Calculated properties

Calculations on SrMn6O12 [C2/m] with r2SCAN+U yield a shortest Mn–O distance of 1.86 Å and a shortest Sr–O distance of 2.59 Å. Calculations on Zr4Ru5Sn [P4/mmm] with r²SCAN yield a mean imaginary dielectric constant ε₂ due to interband transitions at wavelengths of 800 to 2500 nm of 33. With r2SCAN+U, we obtain for Ba2CoIr3O12 [C2/m] a Co atomic magnetic moment μ(Co) of -1.12 μ_B. With r2SCAN+rVV10, we obtain for tetragonal Tl9GdTe6 [I4/m] a N_v at 300 K of 4.2e+18 per cm³, a splitting between the top valence band and the next same-spin band of 0.60 eV and a magnitude of the VBM offset between spin channels of 0.02 eV. Calculations on Cu2ZrTeSe2 [C2/m] with r²SCAN yield an average volume of copper atoms by Bader partitioning of 14.4 Å3, an average volume of zirconium atoms by Bader partitioning of 14.1 Å3, an average volume of tellurium atoms by Bader partitioning of 33.8 Å3 and an average volume of selenium atoms by Bader partitioning of 28.4 Å3. With r²SCAN, we obtain for tetragonal ordered YNi2Ge1.5Si0.5 [P-4m2] a shortest Ni–Ge distance of 2.33 Å, a shortest Ni–Si distance of 2.33 Å and a shortest Y–Ge distance of 3.06 Å. Calculations on CuZrF6 [C2/m] with r2SCAN shifted to the HSE06 gap yield a photon energy hν at the 1 per micron onset of direct absorption of 4.82 eV, a theoretical offset of the absorption onset above the band gap of 0.04 eV, a photon energy hν at the 10 per micron onset of direct absorption of 6.62 eV, an absorption coefficient at 589 nm from direct transitions of 0.00 per μm and an ideal solar cell efficiency for a 0.5 μm thick absorber with direct absorption only of 0.0 %. With r²SCAN, we obtain for tetragonal SrIrZnGa2 [P4/mmm] a shortest Ir–Ga distance of 2.39 Å, a shortest Ir–Zn distance of 2.43 Å and a shortest Sr–Zn distance of 3.37 Å. Calculations on orthorhombic AgAu2GeSe4 [I222] with r2SCAN+rVV10 yield a wavelength at the reflectance minimum of 410 nm and a reflectance at the dip minimum of 26 %. With HSE, we obtain for SrAg3Ti4O12 [Im-3] a theoretical E_g of 1.7 eV. With r²SCAN, we obtain for monoclinic Sc5HfAs6 [C2/m] a mean net atomic charge of Sc from Bader analysis of 1.66 e, a mean net atomic charge of Hf from Bader analysis of 1.85 e and a mean net atomic charge of As from Bader analysis of -1.69 e. Calculations on hexagonal Ta3InB2 [P6_3/mmc] with r²SCAN yield a Fermi-level density of states of 0.31 per eV per atom. With r²SCAN, we obtain for LaZrTi [P4/nmm] a Fermi-level density of states of 1.10 per eV per atom. With r²SCAN, we obtain for orthorhombic Sc3Mg2Hf2 [Cmmm] a V_zz(Mg) of -1.12 ×10²¹ V/m², a magnesium electric field gradient (EFG) asymmetry parameter of 0.65, an absolute value of the nuclear quadrupole coupling constant of magnesium of 5.39 MHz, a highest Mg NQR frequency of 1.51 MHz, a V_zz(Hf) of 9.06 ×10²¹ V/m² and a hafnium electric field gradient (EFG) asymmetry parameter of 0.79. With r2SCAN+rVV10, we obtain for rhombohedral CaSb2Te4 [R-3m] a V_zz(Ca) of -0.56 ×10²¹ V/m², a calcium electric field gradient (EFG) asymmetry parameter of 0.00, an absolute value of the nuclear quadrupole coupling constant of calcium of 0.556 MHz, a highest Ca NQR frequency of 0.119 MHz, a V_zz(Sb) of 0.71 ×10²¹ V/m² and an antimony electric field gradient (EFG) asymmetry parameter of 0.00. With r²SCAN, we obtain for trigonal CaLaPd2Cu2 [P-3m1] a mean net atomic charge of Ca from Bader analysis of 1.41 e, a mean net atomic charge of La from Bader analysis of 1.57 e, a mean net atomic charge of Pd from Bader analysis of -1.08 e and a mean net atomic charge of Cu from Bader analysis of -0.41 e.